compound	symmetry	theory	theoretical electronic band gap [eV]
monoclinic Al₂Ga₃InP₆	Cm	HSE06@PBE	2.12